When X1-Gd2SiO5 is calculated with DFT (r2SCAN), the mean atomic volume is 13 A^3/atom.
When PdAu2Pb2 (space group C2/c) is calculated with DFT (r2SCAN), the mean atomic volume is 21 A^3/atom.
When Ni3Hg2S2 (space group R-3m) is calculated with DFT (r2SCAN), the mean atomic volume is 17 A^3/atom.
We ran DFT (r2SCAN) on LaZr4Se8 (space group R-3m) and found that its mean atomic volume is 27 A^3/atom.